Computed values

1. Pt3ZrMg2 (No. 123), Hf_{Zr} center, 1/4 substitution: rVV10 near-Fermi-level density of states (DOS, window half-width ≈ 0.4 eV) 0.544 states/eV per atom
2. BiCu4Mg (No. 216), Pt_{Cu} center, 1/16 substitution: DFT-r2SCAN near-Fermi-level density of states (DOS, window half-width ≈ 0.4 eV) 0.319 states/eV per atom
3. Pd5SnSe (P4/mmm): SG4 near-Fermi-level density of states (DOS, window half-width ≈ 0.4 eV) 0.584 states/eV per atom
4. ZnBaGe (No. 63): DFT-r2SCAN near-Fermi-level density of states (DOS, window half-width ≈ 0.4 eV) 0.278 states/eV per atom